Task: estimate the HSE result for a GaAl₃BAs₅(11-20) slab (R3m) (7.8 Å slab).
Answer: electron affinity 4.05 eV

Task: estimate the rSCAN result for rhombohedral Bi (R-3m) (remark: doubtful).
Answer: density of states within about 0.4 eV of the Fermi level 0.143 states/eV per atom

Task: estimate the HSE result for Co₈Sn (I4/mmm).
Answer: net moment 1.57 μB per atom

Task: estimate the rev-vdW-DF2 result for an atomically thin sheet of tolbachite (CuCl₂) (5 ML).
Answer: net moment 0.31 μB per atom

Q: What does r²SCAN+rVV10 give for a Hg_In center in In₆Ga₂PtO₈ (Fm-3m) (on 1 of 12 sublattice sites)?
A: The net spin moment of the cell is 1 μB and the largest spin moment on one atom is 0.048 μB.

Q: What does optB88-vdW give for a Pd_Ti center in TiAl₂ (I4₁/amd) (on 1 of 8 sublattice sites) (remark: doubtful: it includes the strain energy of another functional's geometry)?
A: The substitution energy is 0.23 eV.

Q: What does HSE give for GeSe2 (I-42d)?
A: The calculated widest gap near the Fermi level is 2.567 eV and the calculated gap between filled and empty levels is 2.567 eV.
As measured, GeSe2 (amorphous) has an optical gap of 2.24 eV (298 K, approximate).

Q: What does r²SCAN+D3(BJ)-ATM give for Sn substituting for Si in A15 Mo3Si (Pm-3n) (1 in 8)?
A: The substitution energy is 1.78 eV.

Q: What does r²SCAN give for a Ti₄Rh₅Al(101) slab (P4/mmm) (8.6 Å slab)?
A: The mean distance to the nearest neighbour is 2.527 Å, the distance between the film's outermost nuclei is 8.110 Å and the shortest distance between two atoms is 2.456 Å.

Q: What does HSE give for a neutral V_Ba center (8-fold site) in Ba₆Ni₅O₁₅ (R32) (26-atom host supercell, chemical potentials taken from the elemental phases) (remark: doubtful: it includes the strain energy of another functional's geometry)?
A: The defect formation energy is 8.53 eV.

Q: What does GGA-PBEsol give for MnFe5Al6 (Cmmm)?
A: The lattice constant a is 4.028 Å, the lattice constant b is 12.12 Å and the lattice constant c is 5.746 Å.

Task: estimate the r²SCAN+SOC result for a neutral Liᵢ center in Y₂Sc₄AlN₇ (R-3m) (42-atom supercell).
Answer: calculated widest gap near the Fermi level 0.560 eV and calculated gap between filled and empty levels 0.000 eV

Q: What does HSE give for a Fe₃Ir(0001) slab (R-3m) (3.4 Å slab)?
A: The work function is 3.81 eV.

Task: estimate the GGA-PBEsol result for a TiRhCoZn(110) slab (F-43m) (8.3 Å slab).
Answer: work function 4.60 eV

Q: What does HSE give for a Pt₅Ni₇(001) slab (C2/m) (11.0 Å slab) (remark: doubtful: the cells may be in different spin or electronic states, so their differences needn't come from the stated change)?
A: The density of states within about 0.2 eV of the Fermi level is 0.303 states/eV per atom, the spin polarisation near the Fermi level is -22.17 % and the largest spin moment on one atom is 1.222 μB.

Q: What does r²SCAN give for Ba substituting for La in SrLa2O4 (Fd-3m) (1 in 8)?
A: The lattice constant a is 10.38 Å, the mean distance from the doped site to its 6 nearest neighbours is 2.625 Å and the change in volume per atom is 1.585 %.